Calculated properties

Crystal & System & Functional & Remark & Energy measured from that of the AbA BaB registry [meV per unit cell] & vdW gap d_vdW (atomic plane to atomic plane) [Å] \\
\hline
bilayer of H-MoSTe (S-Mo-Te from the bottom) midway between AbA BaB and AbA CbC stacking & sites lettered from the bottom, anions in capitals & optB86b-vdW & not checked against measurements; rough, as the gap is nearly or fully closed; sensitive to the choice of valence shells & 26.84 & 3.356 \\
bilayer of H-WSTe (S-W-Te from the bottom) on H-WSTe (Te-W-S from the bottom) with its upper layer shifted 1/6 of the cell's long diagonal from AbA AcA stacking & sites lettered from the bottom, anions in capitals, AbA BaB is at 1/3 & r²SCAN+rVV10 & not checked against measurements & 45.57 & 3.403 \\